First-principles data

At the PBEsol+SOC level, the (010) facet of LiCrGe$_2$O$_6$ in C2/c (film thickness 8.5 Å) shows a magnetic moment per atom of 0.30 μB per atom.